Calculated properties

Within r2SCAN, Rh5CuGa4 intermetallic (P4/mmm) is found to have a Rh 4d partial density of states at the Fermi level per eV per Rh atom of 0.43, a Cu 3d partial density of states at the Fermi level per eV per Cu atom of 0.28, a Ga 4s partial density of states at the Fermi level per eV per Ga atom of 0.013 and a Ga 4p partial density of states at the Fermi level per eV per Ga atom of 0.085.
Within r2SCAN, SbO(PO4) (P212121) is found to have an average net Bader charge per Sb atom of 3.24 e, an average net Bader charge per P atom of 3.90 e and an average net Bader charge per O atom of -1.43 e.
Pb2HgO2(SO4) (P-1) was studied in r2SCAN+rVV10, where its mh at 11° to [001] equals 1.4 m_e, its hole mass 11° off the a-axis equals 3.2 m_e and its effective mass of holes at 3° to the ac-plane normal equals 23 m_e.
NaCu6InO8 (Pm-3) was studied in r2SCAN+U, where its total magnetic moment per atom equals 0.0 μ_B/atom.
Sr2Zn6Ge3 (strontium zinc germanide) (P-62m) was studied in r2SCAN, where its 3d-projected electron count per Zn site in the occupied bands equals 10, its mean energy of the filled zinc 3d states measured from the Fermi level equals -7.62 eV, its 4s-projected electron count per Ge site in the occupied bands equals 1.7, its mean energy of the filled germanium 4s states measured from the Fermi level equals -8.83 eV, its 4p-projected electron count per Ge site in the occupied bands equals 4.1 and its mean energy of the filled germanium 4p states measured from the Fermi level equals -2.78 eV.
Within r2SCAN, Nb10Si7 (P-31m) is found to have a lightness in the CIE L*a*b* color space of 77, a CIE a* of 4, a colour coordinate b* of 2 and a CIELAB chroma C* of 4.
ZrAu3Zn2 intermetallic (P-3m1) was studied in r2SCAN, where its reflectance at a wavelength of 450 nm equals 53 %, its reflectance at a wavelength of 550 nm equals 58 %, its reflectance at a wavelength of 633 nm equals 58 % and its reflectance at a wavelength of 650 nm equals 59 %.
SrAu6Zn intermetallic (P4/mmm) was studied in r2SCAN, where its average net Bader charge per Sr atom equals 1.47 e, its average net Bader charge per Au atom equals -0.35 e and its average net Bader charge per Zn atom equals 0.65 e.
LaPd4In3 (R-3m) was studied in r2SCAN, where its 5s-projected electron count per In site in the occupied bands equals 1.1, its mean energy of the filled indium 5s states measured from the Fermi level equals -6.10 eV, its 5p-projected electron count per In site in the occupied bands equals 2.0 and its mean energy of the filled indium 5p states measured from the Fermi level equals -3.26 eV.
Within r2SCAN+U, InCr(BO3)2 (R-3) is found to have an effective density of states for holes at T = 300 K of 4.9e+20 per cm³, an E(VB) − E(VB−1) in the spin channel of the valence-band maximum of 0.17 eV and a separation of the valence-band edges of the two spin channels of 0.81 eV.
Within r2SCAN, TiNbV intermetallic (P4/nmm) is found to have a volume of 17 Å^3/atom.
Within r2SCAN, BiB2O4(OH) (P3_1) is found to have a 2p-projected electron count per B site in the occupied bands of 1.0, a centre of gravity of the occupied B 2p states with respect to the top of the valence band of -5.90 eV, a 2p-projected electron count per O site in the occupied bands of 4.9 and a centre of gravity of the occupied O 2p states with respect to the top of the valence band of -3.53 eV.
ThPSe (P4/nmm) was studied in r2SCAN, where its Th 6d partial density of states at the Fermi level per eV per Th atom equals 0.15, its Th 5f partial density of states at the Fermi level per eV per Th atom equals 0.16, its P 3p partial density of states at the Fermi level per eV per P atom equals 0.22 and its Se 4p partial density of states at the Fermi level per eV per Se atom equals 0.025.
Within r2SCAN, LiNbO3-type ZnSnO3 (R3c) is found to have an electric field gradient Vzz at O of 6.51 ×10²¹ V/m², an EFG asymmetry (O) of 0.93, an O quadrupolar coupling constant CQ (absolute value) of 4.03 MHz and a highest pure quadrupole resonance frequency of oxygen of 1.08 MHz.
Within r2SCAN+rVV10, Pd2VTe6 (palladium vanadium telluride) (Pnnm) is found to have a 4d-projected electron count per Pd site in the occupied bands of 9.2, a mean energy of the filled palladium 4d states measured from the Fermi level of -3.61 eV, a 3d-projected electron count per V site in the occupied bands of 3.9, a mean energy of the filled vanadium 3d states measured from the Fermi level of -1.48 eV, a 5s-projected electron count per Te site in the occupied bands of 1.9 and a mean energy of the filled tellurium 5s states measured from the Fermi level of -11.54 eV.
Within r2SCAN, LaYMg2Ni8 intermetallic (R3m) is found to have a La 5d partial density of states at the Fermi level per eV per La atom of 0.23, a La 4f partial density of states at the Fermi level per eV per La atom of 0.063, an Y 4d partial density of states at the Fermi level per eV per Y atom of 0.26 and a Ni 3d partial density of states at the Fermi level per eV per Ni atom of 0.66.